DFT results

When Cl_i in wurtzite cadmium sulfide (P63mc) is calculated with hybrid DFT (HSE06), the distance from the Cl atom to its nearest neighbour, S (charge +1) is 2.06 Å and the distance from the Cl atom to its nearest neighbour, Cd (charge -1) is 2.64 Å.